Computed values

vacancy-ordered double perovskite Cs2TeCl6, (111) surface, 12.1 Å film; DFT-r2SCAN; CBM depth below vacuum: 3.27 eV
In12TeSe10S, sheet; PW91; CBM depth below vacuum: 4.24 eV
Zn3S2Se (Imm2), (010) surface, 17.3 Å film; optB88-vdW; CBM depth below vacuum: 4.12 eV
ordered Sr0.5Ca0.5Te (P4/mmm), (110) surface, 9.7 Å film; DFT-PBEsol; CBM depth below vacuum: 2.83 eV
rock-salt LiBr (Fm-3m), (001) surface, 13.5 Å film; SCAN; CBM depth below vacuum: 1.09 eV
chalcopyrite CuGaS2, (110) surface, 5.6 Å film; PBEsol+D3; CBM depth below vacuum: 4.54 eV
B1 AlN, (110) surface, 7.2 Å film; PBE+D3(BJ); CBM depth below vacuum: 3.70 eV; vs observed: AlN (phase not stated): electron affinity = 1.9 eV (clean surface, approximate)
ordered Mg0.5Zn0.5O (I41/amd), (001) surface, 10.6 Å film; DFT-PBEsol; CBM depth below vacuum: 3.15 eV
InGaO3 (R-3), (0001) surface, 18.8 Å film; DFT-PBEsol; CBM depth below vacuum: 4.59 eV
ordered Ga0.5Al0.5Te, neutral Al-on-Ga antisite defect (Al_Ga) in a sheet, under -0.8% of biaxial strain in its plane, 36-atom cell; optB88-vdW (remark: doubtful); CBM depth below vacuum: 3.53 eV
lead tin telluride PbSn4Te5 (I4/mmm), (110) surface, 9.7 Å film; DFT-PBE; CBM depth below vacuum: 3.85 eV
Na4SnS4 (P-421c), (001) surface, 3.5 Å film; DFT-PBEsol; CBM depth below vacuum: 3.42 eV
sodium molybdenum oxide NaMoO2 (R-3m), (11-20) surface, 5.6 Å film; DFT-r2SCAN; CBM depth below vacuum: 1.85 eV
indium aluminum arsenide In2AlAs3 (P3m1), (11-20) surface, 6.4 Å film; DFT-PBE; CBM depth below vacuum: 4.56 eV
BiSbSTe2 (R3m), isolated sheet, 3 layers; PBE+D3(BJ) (remark: doubtful); CBM depth below vacuum: 4.03 eV
Sn2SSe2Te (Pm), isolated sheet, 1 layer; PBEsol+D3(BJ) (remark: doubtful); CBM depth below vacuum: 5.32 eV
4H-SiC (P63mc), (10-10) surface, 8.0 Å film, hydrogen-capped; PBE+D3; CBM depth below vacuum: 2.27 eV
GeSiO4 (P21/c), (010) surface, 10.9 Å film; DFT-PBEsol; CBM depth below vacuum: 5.67 eV
ZrO2 (P42/nmc), (100) surface, 9.0 Å film; r²SCAN+rVV10; CBM depth below vacuum: 1.88 eV; vs observed: ZrO2 (phase not stated): electron affinity = 2.5 eV
LiZnSb (P63mc), (11-20) surface, 4.3 Å film; HSE06@PBE; CBM depth below vacuum: 3.11 eV
indium arsenide InAs, (110)-oriented slab, about 9 Å thick; DFT-PBEsol; CBM depth below vacuum: 4.08 eV
zinc-blende BN, (110) surface, 11.5 Å film; DFT-r2SCAN; CBM depth below vacuum: 3.82 eV; vs observed: BN (cubic, F-43m): electron affinity = -0.3 eV
half-Heusler TiPtGe (F-43m), (110) surface, 10.5 Å film; DFT (LDA); CBM depth below vacuum: 4.43 eV
B1 SrO, (001) surface, 7.8 Å film; LAK; CBM depth below vacuum: 1.22 eV; vs observed: SrO (Fm-3m): electron affinity = 1 eV